1. adsorbate-free Ge(100) with buckled Ge-Ge dimers in a p(2×2) arrangement, C atom (in C4H12NSi; bonded to 2 H, N and C; one of 2 alike) of the adsorbed product of the step SiH2(NEt2)2 → SiH2(NEt2)* + NEt2*, surface concentration Γ = 0.78 nm⁻²: r2SCAN+rVV10 (remark: the product may have lower forms) interatomic distance between bonded C and H atoms 1.10 Å, interatomic distance between bonded C and N atoms 1.46 Å, r(C-C) 1.52 Å, height along the surface normal, measured from the adsorbate-free slab's topmost heavy atom 2.9 Å
2. bare AlN (10-10) substrate, O atom (in C12H10Co2O6; bonded to C; 2.8 Å above the adsorbate-free surface's top heavy atom) of reacted dicobalt hexacarbonyl tert-butylacetylene (rearranged), surface concentration Γ = 0.59 nm⁻²: HSE06 ΔSCF on r2SCAN+rVV10 geometries (remark: not checked against measurements; other products may be lower; less sure, as electrons probably drifted into a level that the hole pulls down) core-level O 1s binding-energy shift (relative to O bonded to C in gaseous CCTBA) -1.09 eV
3. Ge atom inserted into amorphous Ta50N32O18, initial guess: largest voids, structure relaxed, mean across sites: r²SCAN (remark: a learned potential made the glass) electrons lost by Ge at its resting site (Bader analysis) -0.28 e, volume enclosed by the zero-flux surfaces around Ge at its equilibrium site 19.5 Å3, magnetic moment on Ge at its relaxed site 0 μB, d_min(Ge–X) at rest, X = any neighbouring atom 2.32 Å
4. H_i in a-In-Sn-Zn-O (In:Sn:Zn = 1:1:1), q = -1, H attached to an O that binds Zn at 1.95 Å, Zn at 2.16 Å and In at 2.28 Å, with the second-nearest O 1.91 Å from H: r²SCAN (remark: a learned potential made the glass; this method's wavenumbers just missed their lab check) harmonic ν(O-H) 3573 cm⁻¹, interatomic distance of the O–H bond 0.974 Å, net Bader charge of H 0.60 e
5. amorphous phase of In-Ga-Zn-O with 1:4:1 cation stoichiometry, Ga atom (bonded to 4 O at 1.82 to 1.88 Å) (the 2nd highest in coupling of 3 such), defect-free, melt-quenched sample 3: LAK on r2SCAN geometries (remark: such values missed their lab check; a learned potential made the glass) NQCC C_Q for Ga-71 19.9 MHz
6. a shorted capacitor of tetragonal (P4mm) BaTiO3 (001) between Pt(001) electrodes, 17 cation planes thick, ending in BaO, fcc Pt strained to fit the film, abrupt single-domain model, with La in place of all the outermost cations at its top interface, polarized away from the top interface: LDA on r2SCAN+rVV10 geometries (remark: not checked against measurements) electron barrier shift ΔΦ_e at the upper interface (nonstoichiometric minus stoichiometric) 0.37 eV
7. amorphous phase of In-Ga-Zn-O with 4:1:1 cation stoichiometry, Ga atom (bonded to 4 O; 2.97 Å from the defect) at interstitial H (charge -1; as H on metal; nearest metals In at 1.8 Å, Zn at 2.0 Å, In at 2.6 Å, Ga at 3.0 Å and Ga at 3.2 Å): r²SCAN (remark: such values missed their lab check; a learned potential made the glass; usually not the lowest form at this charge) NQCC C_Q for Ga-71 13.8 MHz, quadrupolar asymmetry parameter η_Q 0.48
8. amorphous In-Ga oxide (In:Ga = 2:1), O atom (neighbours Ga at 1.81 Å (which has 4 O), Ga at 1.90 Å (4 O), In at 2.13 Å (6 O); 3.4 Å from the defect) at an O vacancy (charge 0; the missing O was bonded to 1 In and 2 Ga; nearest metals In at 1.5 Å, Ga at 1.9 Å, In at 3.2 Å, Ga at 3.2 Å and Ga at 3.4 Å), 1 eV broadening, energy scale calibrated to ZnO's measured peak: r2SCAN with a full core hole (remark: such values missed their lab check; a learned potential made the glass; includes a lasting rearrangement of the glass) oxygen K-edge photoabsorption onset (defined by σ reaching 0.25 Mb) 532.77 eV, normalized first moment of the O K-edge XAS spectrum over 528–548 eV 538.65 eV, oxygen K-edge absorption peak energy (1st of 2 peaks) 534.7 eV, E_peak (O K-edge XAS, 2nd of 2 peaks) 537.0 eV